Relaxed structures from a DFT study of these cases:
- an O vacancy with added S near the interface of amorphous Al2O3 on amorphous In3GaZn2O8
- an O vacancy near the interface of amorphous Al2O3 on amorphous In3GaZn2O8

They can include metastable forms and reference structures, such as a clean host or a free molecule. Learned potentials proposed many of the starting structures, and made any amorphous part.

A periodic cell (Al52Ga10In30O157SZn20, charge +5, net moment 1 μB), relaxed in r2SCAN:
270
Lattice="11 0 0 0 11 0 0 0 26.1985" pbc="T T T"
In 8.219 3.492 0.21
O 0.374 10.069 0.207
O 7.546 9.386 0.274
In 2.567 3.734 0.589
O 5.592 7.075 0.624
Zn 6.85 0.109 0.806
Zn 3.536 0.337 0.755
Ga 5.742 5.2 1.048
O 5.964 3.129 1.124
In 3.535 7.435 1.111
In 9.432 9.142 1.088
O 9.318 4.953 1.2
O 1.387 7.724 1.224
O 3.862 5.186 1.415
In 0.179 6.01 1.473
Zn 0.152 2.455 1.565
O 3.289 9.669 1.728
O 9.249 2.548 1.765
O 3.294 2.049 1.89
Zn 1.349 9.717 1.944
O 1.077 3.996 2.336
O 9.467 7.44 2.375
O 5.844 0.095 2.469
O 8.876 10.665 2.49
O 0.848 0.815 2.566
In 5.312 2.118 2.789
O 6.553 5.563 2.764
Zn 8.462 5.733 2.788
O 4.063 7.231 3.199
Ga 2.33 1.575 3.434
Zn 4.072 5.149 3.38
Ga 10.326 0.121 3.541
In 4.345 9.533 3.514
Zn 8.895 2.816 3.618
O 0.197 9.439 3.593
O 0.59 6.503 3.683
O 7.185 2.026 3.886
Ga 10.197 7.723 4.078
In 7.292 10.747 4.106
O 3.6 0.457 4.233
O 4.686 3.523 4.233
O 9.504 4.556 4.158
Zn 2.372 7.135 4.238
O 6.168 8.979 4.276
In 0.662 4.434 4.403
In 6.299 6.906 4.49
O 10.075 1.576 4.61
O 1.784 2.587 4.882
O 2.627 5.313 4.861
O 8.495 7.132 4.947
O 2.961 8.777 5.119
Zn 1.163 9.458 5.306
O 8.922 10.246 5.467
In 6.392 2.899 5.609
O 6.809 5.013 5.679
O 10.81 8.101 5.879
Zn 4.349 0.564 5.981
O 6.419 0.587 5.955
In 3.276 3.827 6.046
In 8.897 5.096 6.113
O 5.163 7.001 6.294
In 9.176 1.097 6.465
Zn 1.254 1.517 6.467
O 0.102 4.764 6.632
O 4.632 2.389 6.658
In 8.814 8.461 6.667
O 8.211 3.035 6.802
O 1.315 10.626 6.777
In 3.871 8.393 7.005
Zn 0.357 6.635 7.089
Zn 5.821 5.498 7.278
O 10.726 1.741 7.604
O 2.187 2.875 7.614
O 4.293 10.43 7.598
O 9.299 6.545 7.656
O 1.767 7.866 7.794
O 7.131 8.906 7.763
In 6.397 10.918 7.971
O 4.182 4.734 8.09
Ga 0.927 9.57 8.182
O 8.312 0.665 8.379
In 0.344 3.442 8.522
In 3.994 2.602 8.679
In 7.81 2.842 8.894
O 6.862 4.874 8.932
O 10.183 9.347 8.856
O 5.928 1.816 9.032
O 4.319 8.149 9.153
Zn 8.641 5.699 9.283
In 6.476 8.199 9.546
O 9.571 3.977 9.708
Zn 2.382 7.638 9.66
O 1.846 9.753 9.802
In 3.952 10.247 9.842
In 4.903 5.218 9.99
In 9.213 0.031 10.109
O 3.194 1.21 10.06
O 6.063 10.197 10.141
O 1.586 3.653 10.293
O 8.463 7.402 10.299
Ga 10.157 8.168 10.325
O 10.732 1.34 10.448
O 0.552 7.009 10.389
Zn 1.397 0.494 10.612
O 4.514 3.37 10.821
O 7.985 1.842 10.898
O 3.229 6.346 10.922
Zn 5.982 1.795 10.995
O 6.006 6.653 11.004
In 1.403 5.396 11.323
Ga 2.873 2.714 11.441
In 9.714 2.72 11.643
O 9.923 9.505 11.642
Zn 7.6 7.233 12.038
In 4.496 7.596 12.13
O 3.681 9.564 12.065
O 1.911 1.394 12.31
O 5.293 1.316 12.701
O 10.833 4.33 12.666
O 2.565 4.191 12.826
O 8.312 4.927 12.833
O 6.253 8.602 12.752
Zn 5.419 10.415 12.863
S 9.722 5.69 13.165
O 9.961 1.392 13.342
Ga 9.987 8.956 13.425
O 8.645 7.625 13.593
In 2.369 9.115 13.65
Ga 0.763 1.142 13.694
Al 1.17 4.004 13.9
O 5.547 4.125 13.922
O 3.506 7.207 13.903
O 0.542 7.987 13.864
Zn 3.855 5.164 14.039
Ga 5.772 2.231 14.19
Al 7.277 4.396 14.242
O 7.604 2.677 14.52
O 1.204 10.61 14.519
In 7.09 8.642 14.682
O 6.258 10.529 14.682
O 1.037 2.575 14.781
O 1.268 5.356 14.911
O 9.341 9.896 14.907
In 8.992 1.171 15.24
Al 0.627 6.933 15.336
O 7.304 5.707 15.416
O 3.131 9.295 15.604
O 5.194 1.689 15.882
O 4.009 5.746 15.949
O 5.607 7.66 15.949
Al 3.658 7.601 15.983
O 10.082 7.223 16.143
Al 6.018 0.141 16.304
Al 1.854 10.384 16.271
O 2.887 3.477 16.38
Al 5.722 5.813 16.444
Al 9.75 9.001 16.436
O 1.946 7.057 16.473
O 10.315 2.029 16.645
Al 1.214 2.55 16.617
Al 2.236 5.156 16.615
Al 8.489 6.477 16.625
O 8.035 8.35 16.71
O 7.74 0.335 16.774
O 2.038 1.012 16.846
Al 4.419 2.89 17.003
O 0.305 9.666 16.957
O 0.529 4.204 17.177
O 5.703 4.166 17.25
O 5.419 9.87 17.383
Al 9.802 3.488 17.526
O 8.824 4.974 17.452
Al 6.385 8.301 17.545
O 8.013 2.718 17.885
O 6.806 6.425 17.859
O 4.004 7.713 17.929
Al 7.254 4.247 18.15
O 2.578 10.133 18.168
Al 7.886 1.075 18.399
O 4.186 1.928 18.438
O 2.518 5.251 18.392
Al 4.092 9.384 18.455
Al 2.502 1.018 18.718
Al 0.835 9.536 18.701
O 1.372 2.463 18.761
Al 2.72 6.897 18.907
Al 1.123 4.304 19.084
O 6.438 0.484 19.218
O 1.336 7.926 19.197
O 10.131 9.001 19.243
O 10.115 3.378 19.308
O 6.765 8.5 19.265
O 9.326 0.739 19.363
O 0.013 5.648 19.503
O 0.81 0.126 19.57
Al 10.858 1.751 19.59
Al 7.207 6.768 19.711
O 7.469 4.694 19.858
Al 10.681 7.353 19.932
Al 5.034 1.457 19.967
O 8.916 6.748 19.992
Al 9.417 4.962 20.059
O 4.512 9.312 20.202
Al 9.458 10.227 20.297
O 3.345 0.773 20.384
Al 6.353 9.923 20.388
O 3.433 6.715 20.515
O 5.909 6.336 20.839
O 5.883 2.777 20.922
O 1.86 4.207 20.851
O 7.961 10.113 21.127
O 0.427 1.826 21.298
Al 6.069 4.587 21.302
Al 4.795 7.691 21.317
Al 0.933 0.116 21.496
O 5.538 0.307 21.452
Al 3.752 10.4 21.544
Al 2.933 5.424 21.592
O 2.048 9.753 21.57
O 0.12 7.363 21.652
O 9.739 4.637 21.766
O 10.406 10.307 21.753
O 6.159 8.692 21.982
Al 1.388 3.024 22.079
O 4.349 4.507 22.174
Al 6.417 1.662 22.264
Al 1.688 8.084 22.409
Al 0.147 5.705 22.579
O 3.614 8.227 22.591
O 8.112 2.071 22.717
Al 7.564 9.408 22.7
O 7.133 4.717 22.799
O 1.923 6.247 22.766
Al 8.684 3.805 22.911
O 2.78 2.324 22.963
O 0.696 4 23.307
O 3.925 10.826 23.353
O 0.978 0.349 23.463
Al 4.121 3.347 23.499
O 9.009 8.782 23.5
Al 10.469 9.908 23.458
O 5.565 2.31 23.691
O 7.02 10.879 23.671
Al 2.611 0.821 23.902
O 0.75 8.72 23.895
O 10.187 5.896 24.046
O 5.015 6.354 24.035
Al 8.317 1.094 24.239
Al 6.56 5.681 24.199
Al 4.117 7.796 24.213
Al 5.355 10.66 24.38
Al 9.329 7.312 24.499
O 9.781 0.198 24.586
O 9.259 3.514 24.564
O 7.602 6.999 24.838
O 5.367 8.968 24.837
Al 10.967 4.064 24.894
O 3.994 3.339 25.278
Al 0.453 0.653 25.351
O 2.812 7.964 25.37
O 2.276 0.746 25.588
Al 5.623 2.483 25.594
O 6.567 4.562 25.569
O 7.441 1.667 25.678
Al 1.029 8.366 25.661
O 5.146 0.667 25.839
O 0.281 2.393 25.815
Al 6.568 8.1 25.817
O 10.266 7.755 25.921
O 1.034 4.966 26.01

A periodic cell (Al52Ga10In30O157SZn20, charge +6), relaxed in r2SCAN:
270
Lattice="11 0 0 0 11 0 0 0 26.1985" pbc="T T T"
O 0.372 10.069 0.198
In 8.275 3.464 0.3
O 7.549 9.405 0.273
In 2.559 3.737 0.605
O 5.583 7.063 0.606
Zn 6.883 0.151 0.809
Zn 3.55 0.352 0.758
Ga 5.746 5.185 1.048
O 9.273 5.077 1.083
In 3.527 7.428 1.111
In 9.433 9.149 1.084
O 5.972 3.148 1.16
O 1.385 7.724 1.216
O 3.86 5.192 1.421
In 0.132 6.023 1.417
Zn 0.096 2.437 1.567
O 9.22 2.286 1.733
O 3.298 9.674 1.719
O 3.306 2.053 1.894
Zn 1.358 9.726 1.941
O 1.05 3.969 2.303
O 9.46 7.471 2.372
O 5.867 0.093 2.472
O 8.879 10.606 2.537
O 0.865 0.793 2.56
Zn 8.459 5.745 2.71
In 5.319 2.108 2.803
O 6.544 5.586 2.772
O 4.074 7.251 3.196
Ga 2.336 1.559 3.421
Zn 4.117 5.174 3.378
Ga 10.335 0.127 3.542
Zn 8.927 2.801 3.527
In 4.366 9.546 3.498
O 0.595 6.495 3.648
O 0.218 9.44 3.589
O 7.209 2.037 3.883
Ga 10.22 7.729 4.05
O 9.507 4.544 4.111
In 7.314 10.752 4.113
O 3.634 0.472 4.234
O 4.718 3.54 4.234
Zn 2.366 7.137 4.201
O 6.172 8.996 4.307
In 0.671 4.434 4.362
In 6.329 6.924 4.496
O 10.107 1.593 4.613
O 2.64 5.317 4.836
O 1.798 2.584 4.864
O 8.518 7.134 4.933
O 2.956 8.777 5.097
Zn 1.169 9.474 5.299
O 8.967 10.277 5.471
In 6.44 2.919 5.6
O 6.828 5.032 5.689
O 10.839 8.102 5.852
Zn 4.397 0.586 5.979
O 6.465 0.618 5.96
In 3.307 3.809 5.986
In 8.928 5.114 6.071
O 5.196 7.025 6.313
In 9.219 1.127 6.467
Zn 1.272 1.528 6.457
O 0.127 4.776 6.609
In 8.85 8.473 6.617
O 4.681 2.415 6.662
O 8.26 3.064 6.8
O 1.337 10.639 6.77
In 3.855 8.405 6.974
Zn 0.381 6.648 7.069
Zn 5.824 5.496 7.274
O 2.225 2.878 7.569
O 9.33 6.57 7.623
O 4.332 10.436 7.584
O 10.781 1.736 7.65
O 7.169 8.954 7.678
O 1.759 7.888 7.815
In 6.439 10.957 7.975
O 4.2 4.761 8.108
Ga 0.966 9.607 8.203
O 8.353 0.712 8.388
In 0.406 3.497 8.491
In 4.026 2.644 8.674
In 7.837 2.89 8.886
O 6.883 4.929 8.938
O 10.239 9.43 8.917
O 5.964 1.839 9.042
O 4.295 8.134 9.103
Zn 8.688 5.73 9.249
In 6.438 8.149 9.36
O 9.627 4.021 9.662
Zn 2.396 7.633 9.678
O 1.899 9.796 9.817
In 4.003 10.26 9.814
In 4.91 5.269 10.004
In 9.253 0.099 10.122
O 3.278 1.236 10.055
O 6.105 10.125 10.099
O 1.756 3.703 10.202
O 8.53 7.454 10.229
Ga 10.216 8.227 10.348
O 0.592 7.063 10.469
Zn 1.476 0.577 10.572
O 10.777 1.357 10.562
O 4.604 3.413 10.846
O 8.023 1.937 10.902
Zn 6.025 1.893 11.014
O 3.244 6.365 10.977
O 6.043 6.754 10.962
In 1.387 5.367 11.34
Ga 2.954 2.772 11.455
In 9.742 2.827 11.654
O 9.824 9.502 11.711
Zn 7.622 7.692 11.853
In 4.564 7.597 12.147
O 3.754 9.554 12.083
O 2.013 1.426 12.309
O 0.007 4.216 12.551
O 5.317 1.344 12.702
O 2.658 4.19 12.856
O 6.337 8.658 12.856
Zn 5.398 10.456 12.903
O 8.357 4.906 12.99
S 9.455 6.008 13.277
O 9.889 1.357 13.358
O 8.63 7.325 13.504
Ga 10.391 9.425 13.479
Ga 0.726 1.212 13.56
In 2.381 9.047 13.592
Al 1.191 3.981 13.845
O 0.521 7.929 13.845
O 3.568 7.234 13.933
O 5.528 4.12 13.976
Zn 3.859 5.164 14.058
O 0.888 10.463 14.071
Ga 5.735 2.227 14.221
Al 7.233 4.383 14.319
O 7.562 2.675 14.581
O 6.201 10.563 14.725
O 1.043 2.543 14.752
In 7.134 8.729 14.766
O 1.246 5.312 14.913
O 9.227 9.745 14.891
In 8.957 1.221 15.264
Al 0.604 6.893 15.312
O 7.294 5.697 15.48
O 3.061 9.329 15.549
O 5.167 1.702 15.919
O 3.997 5.747 15.968
Al 3.648 7.602 15.958
O 5.604 7.675 15.966
O 10.053 7.168 16.148
Al 5.989 0.164 16.353
O 2.861 3.463 16.394
O 1.931 7.065 16.436
Al 1.904 10.307 16.438
Al 5.701 5.815 16.484
Al 9.738 8.939 16.451
O 10.306 2.024 16.649
Al 1.194 2.535 16.588
Al 2.213 5.146 16.606
Al 8.453 6.454 16.708
O 7.733 0.311 16.782
O 2.002 0.977 16.803
O 8.026 8.332 16.759
O 0.291 9.645 16.94
Al 4.391 2.899 17.033
O 0.506 4.191 17.183
O 5.678 4.167 17.297
O 5.386 9.869 17.403
Al 9.794 3.475 17.545
O 8.803 4.954 17.517
Al 6.356 8.297 17.575
O 8.001 2.689 17.889
O 6.785 6.431 17.891
O 3.975 7.72 17.924
Al 7.231 4.205 18.191
O 2.565 10.108 18.18
Al 7.878 1.051 18.416
O 2.493 5.251 18.383
O 4.155 1.911 18.452
Al 4.09 9.371 18.502
O 1.354 2.443 18.749
Al 0.791 9.521 18.737
Al 2.484 1.022 18.752
Al 2.708 6.888 18.914
Al 1.113 4.286 19.082
O 6.42 0.474 19.221
O 1.309 7.909 19.189
O 10.103 8.992 19.247
O 10.103 3.359 19.323
O 6.744 8.499 19.289
O 9.32 0.718 19.374
O 0.002 5.629 19.52
O 0.807 0.115 19.569
Al 10.845 1.735 19.603
Al 7.186 6.764 19.737
O 7.456 4.678 19.884
Al 10.659 7.333 19.928
Al 5.02 1.448 19.986
O 8.904 6.736 19.979
Al 9.394 4.941 20.065
O 4.495 9.299 20.231
Al 9.436 10.216 20.322
O 3.329 0.756 20.397
Al 6.338 9.915 20.421
O 3.424 6.71 20.516
O 1.857 4.183 20.84
O 5.866 2.768 20.93
O 5.895 6.326 20.858
O 7.946 10.11 21.151
O 0.425 1.812 21.301
Al 6.056 4.575 21.33
Al 4.787 7.675 21.35
Al 0.928 0.107 21.53
O 5.522 0.3 21.458
Al 2.922 5.405 21.578
O 2.04 9.739 21.566
Al 3.745 10.392 21.572
O 0.102 7.355 21.653
O 9.722 4.634 21.77
O 10.404 10.284 21.761
O 6.147 8.691 21.999
Al 1.382 3.013 22.085
O 4.332 4.505 22.183
Al 6.412 1.648 22.282
Al 1.685 8.093 22.426
Al 0.112 5.68 22.589
O 3.598 8.216 22.609
O 8.108 2.078 22.698
O 1.885 6.242 22.728
Al 7.544 9.417 22.735
O 7.125 4.719 22.812
Al 8.671 3.804 22.929
O 2.775 2.325 22.97
O 0.684 3.998 23.303
O 3.923 10.823 23.37
O 0.987 0.345 23.461
Al 4.114 3.348 23.518
O 8.992 8.771 23.515
Al 10.445 9.895 23.475
O 5.557 2.317 23.692
O 7.015 10.913 23.67
Al 2.614 0.828 23.917
O 0.741 8.716 23.892
O 10.15 5.873 24.05
O 5.016 6.36 24.018
Al 8.335 1.15 24.248
Al 6.552 5.667 24.227
Al 4.133 7.81 24.231
Al 5.36 10.688 24.407
Al 9.306 7.295 24.524
O 9.78 0.207 24.581
O 9.258 3.453 24.569
O 5.38 8.984 24.84
Al 10.955 4.048 24.899
O 7.586 6.992 24.858
O 3.991 3.352 25.291
Al 0.448 0.646 25.358
O 2.812 7.97 25.365
O 2.269 0.75 25.599
Al 5.654 2.538 25.605
O 6.563 4.508 25.563
O 7.432 1.692 25.678
Al 1.032 8.372 25.663
O 0.297 2.39 25.815
Al 6.571 8.111 25.835
O 5.149 0.7 25.853
O 10.273 7.761 25.912
O 1.039 4.965 25.985

A periodic cell (Al52Ga10In30O157SZn20, charge +6, net moment 2 μB), relaxed in r2SCAN:
270
Lattice="11 0 0 0 11 0 0 0 26.1985" pbc="T T T"
In 8.194 3.503 0.216
O 0.36 10.065 0.205
O 7.546 9.394 0.28
In 2.556 3.739 0.599
O 5.566 7.074 0.585
Zn 6.856 0.123 0.803
Zn 3.529 0.341 0.758
Ga 5.73 5.209 1.04
O 5.962 3.148 1.124
In 3.525 7.446 1.114
In 9.436 9.15 1.086
O 9.306 4.953 1.19
O 1.385 7.726 1.217
O 3.852 5.196 1.415
In 0.168 6.01 1.446
Zn 0.148 2.427 1.575
O 3.289 9.672 1.732
O 9.247 2.545 1.751
O 3.296 2.048 1.89
Zn 1.347 9.732 1.941
O 1.074 3.98 2.321
O 9.483 7.433 2.347
O 5.85 0.102 2.463
O 8.888 10.676 2.492
O 0.848 0.798 2.582
In 5.314 2.12 2.784
O 6.548 5.586 2.751
Zn 8.46 5.74 2.781
O 4.095 7.243 3.199
Ga 2.335 1.562 3.431
Zn 4.099 5.161 3.373
In 4.365 9.551 3.506
Ga 10.316 0.106 3.588
Zn 8.918 2.826 3.605
O 0.206 9.429 3.581
O 0.616 6.49 3.651
O 7.202 2.041 3.861
Ga 10.232 7.713 4.037
O 9.523 4.568 4.146
In 7.308 10.771 4.094
O 3.629 0.472 4.24
O 4.71 3.533 4.226
Zn 2.386 7.134 4.209
O 6.187 9.003 4.28
In 0.684 4.432 4.385
In 6.3 6.928 4.482
O 10.112 1.614 4.612
O 1.801 2.586 4.874
O 2.651 5.32 4.856
O 8.514 7.137 4.899
O 2.96 8.778 5.095
Zn 1.169 9.467 5.298
O 8.998 10.297 5.416
In 6.436 2.915 5.59
O 6.822 5.033 5.67
O 10.837 8.093 5.843
O 6.471 0.615 5.95
Zn 4.397 0.59 5.983
In 3.311 3.806 6.002
In 8.918 5.117 6.092
O 5.216 7.05 6.324
In 9.234 1.136 6.473
Zn 1.286 1.516 6.471
O 0.133 4.779 6.622
In 8.848 8.477 6.572
O 4.694 2.417 6.667
O 8.253 3.066 6.793
O 1.355 10.627 6.771
In 3.846 8.409 6.972
Zn 0.379 6.651 7.076
Zn 5.82 5.492 7.262
O 2.242 2.87 7.58
O 9.322 6.578 7.618
O 4.338 10.437 7.585
O 10.782 1.735 7.662
O 7.194 8.964 7.655
O 1.754 7.884 7.822
In 6.44 10.956 7.967
O 4.21 4.763 8.121
Ga 0.983 9.614 8.21
O 8.35 0.71 8.376
In 0.419 3.495 8.481
In 4.036 2.649 8.684
In 7.838 2.886 8.881
O 6.894 4.926 8.934
O 10.258 9.441 8.928
O 5.967 1.831 9.052
O 4.295 8.133 9.091
Zn 8.694 5.719 9.25
In 6.437 8.113 9.302
O 9.636 4.01 9.661
Zn 2.407 7.632 9.684
O 1.919 9.79 9.822
In 4.027 10.254 9.817
In 4.936 5.277 10.01
In 9.234 0.087 10.11
O 3.301 1.23 10.07
O 6.135 10.09 10.078
O 1.759 3.685 10.208
O 8.547 7.441 10.213
Ga 10.227 8.215 10.325
O 0.606 7.065 10.493
Zn 1.497 0.572 10.578
O 10.776 1.297 10.607
O 8.026 1.932 10.898
O 4.615 3.421 10.855
Zn 6.031 1.904 11.025
O 3.261 6.365 10.981
O 6.071 6.782 10.952
In 1.411 5.357 11.337
Ga 2.97 2.767 11.464
In 9.755 2.812 11.64
O 9.721 9.442 11.721
Zn 7.669 7.921 11.796
In 4.595 7.599 12.146
O 3.756 9.547 12.085
O 2.018 1.431 12.317
O 0 4.219 12.54
O 5.3 1.356 12.707
O 2.653 4.188 12.859
O 6.345 8.702 12.865
Zn 5.353 10.473 12.934
O 8.347 4.876 13.008
S 9.399 6.001 13.236
O 9.873 1.361 13.368
Ga 0.713 1.209 13.549
O 8.595 7.29 13.476
Ga 10.373 9.414 13.467
In 2.368 9.024 13.58
Al 1.179 3.974 13.84
O 0.5 7.913 13.832
O 3.576 7.233 13.924
O 5.506 4.112 13.986
O 0.869 10.447 14.006
Zn 3.847 5.169 14.059
Ga 5.711 2.219 14.24
Al 7.204 4.371 14.337
O 7.54 2.669 14.596
O 1.034 2.534 14.748
O 6.164 10.577 14.743
In 7.109 8.751 14.785
O 1.221 5.305 14.908
O 9.209 9.723 14.882
In 8.943 1.225 15.272
Al 0.592 6.889 15.306
O 7.277 5.697 15.478
O 3.043 9.322 15.539
O 5.149 1.704 15.941
O 3.984 5.746 15.969
Al 3.635 7.598 15.963
O 5.591 7.676 15.969
O 10.031 7.153 16.126
Al 5.97 0.168 16.378
O 2.848 3.461 16.395
O 1.917 7.062 16.425
Al 9.729 8.926 16.445
Al 5.685 5.813 16.491
Al 1.904 10.296 16.454
Al 1.187 2.528 16.587
Al 2.193 5.143 16.608
O 10.3 2.018 16.65
Al 8.434 6.449 16.714
O 7.722 0.298 16.784
O 1.991 0.968 16.805
O 8.016 8.329 16.76
O 0.284 9.632 16.933
Al 4.372 2.901 17.051
O 0.498 4.185 17.177
O 5.664 4.166 17.304
O 5.37 9.859 17.41
Al 9.788 3.473 17.543
O 8.786 4.942 17.505
Al 6.345 8.292 17.581
O 7.988 2.676 17.879
O 6.775 6.43 17.889
O 3.962 7.707 17.928
Al 7.222 4.189 18.191
O 2.556 10.095 18.184
Al 7.865 1.042 18.418
O 2.486 5.247 18.384
O 4.136 1.91 18.469
Al 4.078 9.356 18.512
Al 0.78 9.507 18.741
Al 2.468 1.014 18.764
O 1.344 2.442 18.751
Al 2.704 6.876 18.936
Al 1.105 4.287 19.087
O 6.402 0.466 19.214
O 1.305 7.899 19.189
O 10.096 8.981 19.246
O 10.085 3.349 19.318
O 6.738 8.493 19.291
O 9.308 0.709 19.369
O 10.985 5.622 19.497
O 0.796 0.113 19.556
Al 10.83 1.731 19.597
Al 7.178 6.757 19.738
O 7.446 4.663 19.881
Al 10.653 7.319 19.941
Al 5.002 1.429 19.998
O 8.892 6.727 19.977
Al 9.39 4.936 20.062
O 4.489 9.279 20.234
Al 9.424 10.206 20.317
O 3.316 0.725 20.404
Al 6.323 9.902 20.423
O 3.417 6.699 20.537
O 1.843 4.19 20.848
O 5.859 2.75 20.934
O 5.888 6.311 20.854
O 7.933 10.108 21.145
O 0.415 1.81 21.293
Al 6.048 4.559 21.322
Al 4.787 7.653 21.373
Al 0.914 0.105 21.518
O 5.516 0.283 21.461
Al 2.91 5.402 21.609
O 2 9.722 21.55
Al 3.716 10.338 21.583
O 0.091 7.344 21.655
O 9.725 4.625 21.764
O 10.384 10.296 21.756
O 6.15 8.675 22
Al 1.365 3.012 22.083
O 4.327 4.485 22.18
Al 6.41 1.631 22.28
Al 1.656 8.072 22.416
Al 0.119 5.691 22.593
O 3.589 8.267 22.594
O 8.102 2.075 22.705
Al 7.542 9.413 22.728
O 7.119 4.712 22.804
O 1.901 6.241 22.771
Al 8.67 3.806 22.918
O 2.759 2.314 22.963
O 0.674 3.99 23.309
O 3.906 10.822 23.366
O 0.969 0.338 23.455
Al 4.103 3.327 23.504
O 8.989 8.781 23.513
Al 10.446 9.901 23.467
O 5.547 2.293 23.695
O 7.007 10.908 23.666
Al 2.595 0.819 23.911
O 5.019 6.404 23.937
O 0.729 8.713 23.895
O 10.136 5.873 24.043
Al 8.325 1.133 24.245
Al 6.54 5.697 24.188
Al 4.115 7.83 24.215
Al 5.346 10.687 24.39
Al 9.311 7.304 24.508
O 9.772 0.202 24.586
O 9.246 3.465 24.565
O 7.585 7.003 24.845
O 5.371 8.992 24.837
Al 10.955 4.026 24.904
O 3.977 3.339 25.279
Al 0.44 0.643 25.36
O 2.808 7.976 25.365
O 6.535 4.566 25.549
O 2.26 0.731 25.592
Al 5.611 2.495 25.598
O 7.427 1.676 25.682
Al 1.023 8.365 25.661
O 0.279 2.38 25.82
Al 6.565 8.115 25.82
O 5.135 0.682 25.851
O 10.264 7.748 25.916
O 1.021 4.957 25.995
